Simulation summary

Sr6YAl(BO3)6 (R-3)
functional: hybrid DFT (HSE06)
calculated least direct gap: 6.85 eV
calculated band gap with spin-orbit coupling: 6.82 eV

DyZrNS2 (C2/m), gap: G0W0, wavelength: 589, thickness: 500
functional: r2SCAN with independent particles and G0W0's gap
spread of the onset of absorption between polarisations: 0.29 eV
absorption coefficient at 589 nm: 0.00 per μm
limiting solar efficiency of a film 500 nm thick: 3.2 %
electronic permittivity by independent particles: 6.58

LuCuO₃ (Pbcm)
functional: r2SCAN+U
shear modulus: 69 GPa
Young's modulus: 179 GPa

DyTaN₂(10-10) slab (P6₃/mmc)
functional: DFT (r2SCAN)
surface energy: 2.12 J/m²

SnSb₄As₃ (R3m)
functional: DFT (r2SCAN)
spin polarisation of the current, negative for the minority spin: 0.00 %
lowest plasma frequency of any direction: 2.92 eV
highest plasma frequency of any direction: 3.13 eV
resistivity times mean free path: 37.7 10⁻¹⁶ Ω m²
resistivity times mean free path, along the best axis: 34.7 10⁻¹⁶ Ω m²
resistivity times mean free path, along the worst axis: 39.4 10⁻¹⁶ Ω m²

Ag2Mg2Fe(AsO4)3 (C2/c)
functional: r2SCAN+U
volume: 11.9 Å³ per atom

WTe₃O₉ (P-3)
functional: r2SCAN+rVV10
density: 6.30 g/cm³
cohesive energy: 4.60 eV/atom

Ti₂V₈O₁₅(001) slab (C2/c)
functional: DFT (r2SCAN)
surface energy: 1.87 J/m²

La₄Si₃(100) slab (I-43d)
functional: DFT (r2SCAN)
surface energy: 0.96 J/m²

SbTe₅ (R-3m), element: Te
functional: DFT (r2SCAN)
mean screening shift of Te 3d5/2: -0.07 eV

Na3VF6 (Ia-3)
functional: hybrid DFT (HSE06)
calculated least direct gap: 3.65 eV
density: 2.87 g/cm³
energy above competing phases: 13 meV/atom
measured: Na3VF6 (cryolite, P21/c): density = 3.09 g/cm³ (powder)

BPH₄ (P2₁2₁2₁)
functional: r2SCAN+rVV10
density: 1.20 g/cm³
energy above competing phases: 19 meV/atom
cohesive energy: 3.36 eV/atom

Ca3ThGe4 (Pmm2)
functional: DFT (r2SCAN)
volume: 24.7 Å³ per atom

MnSiN₂ (Pna2₁)
functional: r2SCAN, with HSE06's ε∞
highest vibration at Γ, with the longitudinal shift: 1002 cm⁻¹

Ba₂Ni₂Cu (Cmce)
functional: DFT (r2SCAN)
London penetration depth without defects in r2SCAN, with any correction for spin-orbit coupling: 102 nm
coherence length without defects in r2SCAN, with any correction for spin-orbit coupling: 1343 nm
product of λ and the phonons' mean square energy: 48 meV²
logarithmic mean energy of the phonons that couple in r2SCAN, with any correction for spin-orbit coupling: 8.0 meV

Cu₄TiSe₄ (P-43m), temperature: 300, bands: hse06, carriers: electrons, doping: 19
functional: phonons at Γ and the response to a field (r2SCAN)
static permittivity, as AMSET was given it: 10.6
polar phonon's effective energy: 26 meV

Ba3PCl3 (Pm-3m)
functional: r2SCAN+rVV10
magnetic moment: 0.00 μB per atom

NiSiO₃ (R-3)
functional: r2SCAN+U
bulk modulus: 242 GPa

NbSe₂I₂ (C2/m), temperature: 600, bands: hse06, carriers: electrons, doping: 19
functional: AMSET without the carriers' screening of phonons (r2SCAN's bands fitted to HSE06's, with spin-orbit coupling)
Seebeck coefficient with 10¹⁹ electrons per cm³ at 600 K by AMSET: -500 μV/K
peak power factor with electrons at 600 K by AMSET: 12.2 μW/(cm K²)
peak power factor with electrons at 600 K by AMSET along the best axis: 27.3 μW/(cm K²)
ratio of the best axis's peak power factor with electrons at 600 K by AMSET to the worst axis's at that doping: 11.8
peak figure of merit with electrons at 600 K for an assumed lattice: 0.54

Mg₄P₆N₁₂Te (I-43m)
functional: derived from first-order quasi-harmonic phonons in HSE06 (with r2SCAN's k-mesh correction)
thermoelastic relaxation strength at 300 K by HSE06: 1.27 parts per thousand

CuPS (P61)
functional: r2SCAN+rVV10
bulk modulus: 94 GPa

Mn₃O₅ (C2/c)
functional: r2SCAN+U
remark: the magnetic order is undecided
magnetic moment: 1.38 μB per atom

AlHTe (Pbca)
functional: HSE06+D3
volume: 21.5 Å³ per atom

K₂TlZn₆Sc₃O₁₂ (C2/m)
functional: DFT (r2SCAN)
magnetic moment: 0.00 μB per atom

GeBr₂Cl₂ (F-43m)
functional: r2SCAN+rVV10
calculated band gap: 2.68 eV

CdIn5S8 (F-43m)
functional: r2SCAN+rVV10
volume: 23.3 Å³ per atom

Sc₂Si₂O₇ (P2₁/c)
functional: hybrid DFT (HSE06)
calculated least direct gap: 6.84 eV

BaNiC₂ (P4₁), temperature: 600, bands: hse06, carriers: holes, doping: 19
functional: AMSET without the carriers' screening of phonons (r2SCAN's bands fitted to HSE06's, with spin-orbit coupling)
mobility of holes at 600 K by AMSET: 4 cm²/(V s)
mobility of holes at 600 K by AMSET along the second-best axis: 3 cm²/(V s)
share of polar phonons in the pure crystal's scattering of holes at 600 K: 96 %
rate at which polar phonons scatter holes in the pure crystal at 600 K: 166.5 per ps
mobility with 10¹⁹ holes per cm³ at 600 K by AMSET: 4 cm²/(V s)
conductivity with 10¹⁹ holes per cm³ at 600 K by AMSET: 6 S/cm

Ba2Ge2Te5 (Pna21), (100) surface
functional: r2SCAN+rVV10
surface energy: 0.48 J/m²

Ru₂ZrSi (Fm-3m), temperature: 300
functional: DFT (r2SCAN)
lattice thermal conductivity in its best direction at 300 K by the Boltzmann equation in r2SCAN: 16.15 W/(m K)
mean lattice thermal conductivity with one isotope of each element at 300 K by the Boltzmann equation in r2SCAN: 18.36 W/(m K)
share of the heat-carrying phonons' scattering that is by four-phonon collisions at 300 K by the Boltzmann equation in r2SCAN: 6.5 %
free path beyond which half of the heat is carried at 300 K by the Boltzmann equation in r2SCAN: 21.9 nm
lattice thermal conductivity along a at 300 K by the Boltzmann equation in r2SCAN: 16.15 W/(m K)
lattice thermal conductivity along b at 300 K by the Boltzmann equation in r2SCAN: 16.15 W/(m K)

ScTi3Zn4 (Im-3m)
functional: DFT (PBEsol)
volume: 15.6 Å³ per atom

SrThTa₂O₈ (C2)
functional: DFT (r2SCAN)
bulk modulus: 137 GPa